Simulation summary

[SevenNet-l3i5 (machine-learned potential)] CsPdO₆I (P312): energy of formation = -0.62 eV per atom